Calculated properties

gaseous HfCl4(OMe2)⁻ (doublet, anion of: tetrachloro(dimethyl ether)hafnium) was studied in ωB97X-D3(BJ), where its Hirshfeld charge q(Hf) equals 0.33 e, its lowest net atomic charge on Cl from Hirshfeld population analysis equals -0.35 e, its Hirshfeld charge of the most positive chlorine atom equals -0.34 e, its Hirshfeld charge on the dimethyl ether ligand equals 0.04 e, its Hirshfeld atomic spin population of hafnium equals 0.78 and its lowest Hirshfeld spin population on a single Cl atom equals 0.03.
SiC (polytype 3C, space group F-43m, dopant Ga, Si-site dopant occupancy 3.7%, concentration 1.8×10²¹ cm⁻³) (periodic array of neutral dopants, at the undoped r2SCAN lattice, no spin-orbit coupling) was studied in r²SCAN (remark: not checked against measurements), where its number of valence-band holes per acceptor equals 1.
Within rev-vdW-DF2, the decomposition of surface-bound H2 to 2 surface-bound hydrogen atoms on Ru(0001) already carrying 5.9 I per nm² (1.02 nm² cell) is found to have a dTS(H–H) of the breaking bond of 1.22 Å, an abs(ν_imag) at the TS, rigid slab of 769 cm⁻¹, a net QTAIM charge on the adsorbate in the transition state of -0.13 e and a ZPVE correction to the forward barrier height of -0.08 eV.
The complex formed by tantalum substituting for tin and a vacancy on the tin sublattice in rutile SnO2 [P4_2/mnm] (charge -3, atom: O with 2 Sn at 1.92 to 1.95 Å, 2.2 Å from the defect) was studied in HSE06 ΔSCF on r2SCAN geometries (remark: such values missed their lab check), where its O 1s binding energy shift with respect to the pristine bulk equals -2.63 eV.
Within r²SCAN, a Si dangling bond with two C back-bonds and one N back-bond near the nitridated SiO2/4H-SiC(11-20) interface (0.6 Å into the 4H-SiC from interface 1, total charge 0, reaction: Si• + HF → Si-F + H) (remark: one path at one site in one model; not checked against measurements) is found to have a ΔE‡ (forward) of 0.73 eV.
Within scalar-relativistic r2SCAN, the isolated neutral B–Te diatomic system (lowest electronic state found, head-on collision, by centre-of-mass energy) (remark: not checked against measurements) is found to have a minimum interatomic separation R_min in a collision at 1 eV of 1.505 Å, a minimum interatomic separation R_min in a collision at 3 eV of 1.450 Å, a minimum interatomic separation R_min in a collision at 10 eV of 1.321 Å, a minimum interatomic separation R_min in a collision at 30 eV of 1.126 Å, a minimum interatomic separation R_min in a collision at 100 eV of 0.851 Å and a minimum interatomic separation R_min in a collision at 300 eV of 0.622 Å.
gaseous BiPhCl2 was studied in PBE0-D3(BJ), where its molecular dipole equals 3.99 D, its E_HOMO equals -7.68 eV, its theoretical HOMO-LUMO separation equals 5.61 eV, its ZPE correction to the electronic energy equals 242.7 kJ/mol, its S⦵(298 K) equals 430 J/(mol K) and its harmonic vibrational frequency of the most intense IR band equals 319 cm⁻¹.
Within r2SCAN+rVV10, a free-standing rock-salt (Fm-3m) MgO(100) slab with 4 cation layers (bare) (remark: not checked against measurements; the k-mesh can miss a band edge) is found to have an ionisation energy (mean of both faces) of 5.47 eV, a depth of the conduction band minimum below the vacuum level, averaged over both faces of 1.29 eV and a theoretical energy band gap (counting any surface states) of 4.2 eV.
the gas-phase ligand exchange MoH2Cp2 + AlCl3 → MoHCp2Cl + AlHCl2 was studied in PW6B95-D3(BJ)//ωB97X-D3(BJ) (remark: not checked against measurements), where its H(products) − H(reactants) at 298 K equals 79.1 kJ/mol.
Within optB86b-vdW on r2SCAN geometries, ruthenium diffusion by exchange with a vacancy in MoC [P-6m2] (on Mo's site, paired with a vacancy of Mo, rich limits set by the pure elements or spontaneous vacancies, ignoring other compounds) (remark: the same calculation in r2SCAN missed its lab check; diffusion in real samples may be far faster) is found to have an activation energy for diffusion including vacancy formation in the molybdenum-rich limit of 9.19 eV and an activation energy for diffusion including vacancy formation in the carbon-rich limit of 8.74 eV.
Within PBEsol (partly with r2SCAN force constants) + T-matrix and Boltzmann transport, Li on Be's site in wurtzite BeO [P63mc] (charge -1, no free-carrier scattering, 1e20 defects/cm³) (remark: the same calculation in r2SCAN missed its lab check on dopants that give free carriers; the defect's scattering is probably a little low) is found to have an average rate of phonon scattering by defects at 3 THz of 0.32 ns⁻¹, an average rate of phonon scattering by defects at 4 THz of 1.1 ns⁻¹, an average rate of phonon scattering by defects at 6 THz of 7.8 ns⁻¹, an average rate of phonon scattering by defects at 8 THz of 47 ns⁻¹, an average rate of phonon scattering by defects at 12 THz of 62 ns⁻¹ and an average rate of phonon scattering by defects at 16 THz of 53 ns⁻¹.
Within LAK on r2SCAN geometries, an O atom (bonded to 1 In and 3 Zn at 1.91 to 2.16 Å) in amorphous InGaZnO4 (cooled at 3 K/ps) (defect-free, quenched sample 4) (remark: such values missed their lab check; a learned potential made the glass) is found to have a ¹⁷O C_Q of 1.57 MHz.
Within scalar-relativistic PBE0, the isolated neutral Al–Hf diatomic system (lowest electronic state found, head-on collision, by centre-of-mass energy) (remark: not checked against measurements) is found to have a minimum interatomic separation R_min in a collision at 300 eV of 0.774 Å, a minimum interatomic separation R_min in a collision at 1000 eV of 0.547 Å and a minimum interatomic separation R_min in a collision at 3000 eV of 0.3795 Å.
the reaction HCl* → Cl* + H* on Al-terminated θ-CuAl2(001) precovered with 5.5 Cl per nm² (1.46 nm² cell) was studied in RPBE//rev-vdW-DF2 (remark: any barrier to entering the layer is left out), where its ETS relative to the gas-phase reactant equals 0.55 eV.
Me-amd/CoSi(100) (Co/Si-terminated) (1.56 nm² cell, Me-amd: N,N'-dimethylacetamidinate) was studied in optB88-vdW//rev-vdW-DF2 (remark: not checked against measurements; a forced packing, past saturation), where its mean formation energy per adsorbate at 5.1 per nm², referenced to CH4(g), NH3(g) and H2(g) equals 4.43 eV.
the reaction O2* → 2 O* on Ir(111) precovered with 1.9 CH2CHCH2 per nm² (1.03 nm² cell) was studied in rev-vdW-DF2 (remark: not checked against measurements), where its reaction energy with each species adsorbed separately equals -2.18 eV.
Within LAK on r2SCAN geometries, a Ga atom (bonded to 4 O; 3.02 Å from the defect) at interstitial H (charge -1; as H on metal; nearest metals Ga at 1.5 Å, Zn at 2.6 Å, Ga at 3.0 Å, Ga at 3.0 Å and Ga at 3.1 Å) in amorphous oxide with a metal composition of In:Ga:Zn = 1:3:2 (remark: such values missed their lab check; a learned potential made the glass; usually not the lowest form at this charge) is found to have a ⁷¹Ga quadrupolar coupling constant C_Q of 21.1 MHz.
Within ωB97X-D3(BJ), gaseous Ru(Me-amd)2(CO)⁻ (doublet, rearranged, anion of: carbonylbis(N,N'-dimethylacetamidinato)ruthenium) is found to have a minimum internuclear distance r_min(Ru–N) of 2.052 Å and a minimum internuclear distance r_min(Ru–C) of 1.791 Å.
Within HSE, wurtzite BeO with Zn on 50% of the cation sites (stress-free, one quasi-random Be24Zn24O48 cell, single domain) (remark: not checked against measurements) is found to have an e33 of 1.05 C m⁻², an e31 of -0.39 C m⁻², an e15 of -0.16 C m⁻² and an e31,eff of a substrate-clamped thin film of -0.79 C m⁻².
Within rev-vdW-DF2, an adatom of F on free-standing monolayer 1T-PtSe2 (remark: not checked against measurements) is found to have a binding energy of the free neutral atom to the sheet (positive if bound) of 2.45 eV.
Within HISS, N on O's site in amorphous In-Ga-Zn oxide (In:Ga:Zn = 5:1:3) (at an O site originally bonded to Ga at 1.92 Å, Zn at 2.14 Å, In at 2.26 Å, In at 2.28 Å) (remark: a learned potential made the glass; not checked against measurements, and a related check on crystals missed; one site in one model) is found to have a reaction energy for filling the oxygen vacancy with ½N2 (charge state 0 → -1, Fermi level at the CBM, negative if favorable) of -1.22 eV and a reaction energy for filling the oxygen vacancy with ½N2 (charge state +2 → -1, Fermi level at the CBM, negative if favorable) of -1.17 eV.
Within LAK + Boltzmann transport, Al-terminated L10 TiAl(110) with a flat, clean surface (primitive surface cell) (remark: the same calculation in r2SCAN missed its lab check on pure metals) is found to have a fraction of drift momentum lost in surface scattering, 1 - p (0 if specular) of 0.063, a surface-scattering contribution to the resistivity–thickness product per surface, thick-film limit, averaged over current directions of 1.03 μΩ cm nm, a thickness-normalized surface resistivity contribution, Δρ·t per surface, thick film, [1-10] current direction of 1.49 μΩ cm nm, a thickness-normalized surface resistivity contribution, Δρ·t per surface, thick film, [001] current direction of 0.56 μΩ cm nm, a drift-momentum loss fraction 1 − p on electron scattering, as calculated before relaxation (specular = 0) of 0.085 and a surface-scattering contribution to the resistivity–thickness product per surface, thick-film limit, for fully diffuse scattering (p = 0) of 16.39 μΩ cm nm.
Within LAK on r2SCAN geometries, an O atom (neighbours In at 2.11 Å (which has 5 O), In at 2.26 Å (5 O), In at 2.26 Å (5 O), In at 2.62 Å (6 O); 2.75 Å from the defect) at an O vacancy (charge 0; the missing O was bonded to 3 In; nearest metals In at 1.5 Å, In at 2.0 Å, In at 2.3 Å, In at 3.4 Å and In at 3.6 Å) in non-crystalline In2O3 (remark: such values missed their lab check; a learned potential made the glass; it may ionize in a larger cell) is found to have a ¹⁷O C_Q of -3.64 MHz and an electric field gradient asymmetry parameter of 0.64.
LuCuSi [P6_3/mmc] (r2SCAN structure) was studied in PBEsol + Boltzmann transport with a constant mean free path (remark: the same calculation in r2SCAN missed its lab check; the mean Hall coefficient's sign depends on the scattering that is assumed), where its 295 K ordinary Hall coeff. (low field, B along a, − for electrons, + for holes) equals -1.15 ×10⁻¹⁰ m³/C, its initial slope dρ_H/dB of the ordinary Hall resistivity at 295 K for B ∥ c (negative if electron-like) equals -3.55 ×10⁻¹⁰ m³/C and its orientationally averaged weak-field ordinary Hall coefficient at 295 K equals -1.95 ×10⁻¹⁰ m³/C.
The reaction In(CH3)3(g) → In(CH3)2* + CH3* (dissociative adsorption) at the two atoms of one dimer (bare Si and bare Si) on otherwise chlorine-covered, 2×1-reconstructed (001) surface of silicon (2.36 nm² cell) was studied in r2SCAN+rVV10 (remark: this method missed its lab check on barriers; no saddle was found), where its activation barrier (from the start of the path) equals 0.00 eV.
Within transition-state theory on CCSD(T)//PBE0-D3(BJ), the gas-phase reaction GeH3(SiH3) → GeH2 + SiH4 (remark: not checked against measurements; the saddle lies below the separated products) is found to have a lg(k∞/s⁻¹) at T = 200 °C of -3.4, a lg(k∞/s⁻¹) at T = 300 °C of -0.4 and a lg(k∞/s⁻¹) at T = 400 °C of 1.7.
NO* on Hf/N-terminated HfN(100) (1.03 nm² cell) was studied in harmonic free energies on optB88-vdW//rev-vdW-DF2 (remark: not checked against measurements; rough, and ignores reactions; a lower bound, as no denser layer was counted), where its equilibrium θ under NO (10 Pa, 200 °C) equals 7.8 per nm², its equilibrium θ under NO (10 Pa, 300 °C) equals 7.8 per nm² and its equilibrium θ under NO (10 Pa, 400 °C) equals 7.8 per nm².
Within ωB97M-V//ωB97X-D3(BJ), the gas-phase dissociation AlMeBr⁺ → AlMe⁺ + Br (remark: not checked against measurements) is found to have an energy of dissociation at 0 K of 3.76 eV.
An ordered monolayer of the thiol C8H18S (R-SH → RS* + H*, R = octyl, H* on a surface anion) on bare rutile TiO2(110) was studied in BEEF-vdW on rev-vdW-DF2 geometries (remark: not checked against measurements; sensitive to the slab's thickness; a small difference, which magnifies errors; at one density or more, not every molecule is bonded to the surface; at one density or more, protons moved, so the layer isn't quite the equation's product), where its differential reaction energy per molecule from 3.49 to 5.23 molecules/nm² (negative = favorable) equals -0.6 eV.
the gas-phase reaction MoCl5(py) → MoCl5 + pyridine (py: pyridine) was studied in ωB97M-V//PBE0-D3(BJ) in PySCF (remark: this method missed its lab check), where its BDE_298 equals 109.3 kJ/mol.
A C atom (in a molecule with no bond to the surface; bonded to O and 2 C; one of 2 alike) of intact adsorbed acetylacetone (enol) on α-cristobalite SiO2(101) with 2.4 OSiMe3 and 2.4 OH per nm² (coverage 0.61 per nm²) was studied in r2SCAN ΔSCF on r2SCAN+rVV10 geometries (remark: not checked against measurements; one of several forms of this termination; at best metastable, as a reacted form is lower), where its shift in carbon 1s binding energy from that of carbon bonded to O and 2 C in gaseous acetylacetone at heavy-atom distances of 1.25, 1.43 and 1.50 Å equals -0.46 eV, its initial-state part of the C 1s shift (relative to C bonded to O and 2 C in gaseous Hacac, 1.25, 1.43 and 1.50 Å from its heavy neighbours) equals 0.48 eV and its final-state (screening) part of the C 1s shift (relative to C bonded to O and 2 C in gaseous Hacac, 1.25, 1.43 and 1.50 Å from its heavy neighbours) equals -0.94 eV.
the isolated neutral K–Os diatomic system (lowest electronic state found, spin-unrestricted) was studied in scalar-relativistic r2SCAN, where its expectation value of S² at a separation of 0.3 Å equals 0.76, its expectation value of S² at a separation of 0.35 Å equals 0.76, its expectation value of S² at a separation of 0.4 Å equals 0.76, its expectation value of S² at a separation of 0.45 Å equals 0.76, its expectation value of S² at a separation of 0.5 Å equals 0.76 and its expectation value of S² at a separation of 0.6 Å equals 0.75.